At the r2SCAN+rVV10 level, La₄FeCl₅ [No. 12] shows an electrons per atom (filled shells, Cl 3p) of 5.3 and a band centre from the Fermi level (filled shells, Cl 3p) of -6.30 eV.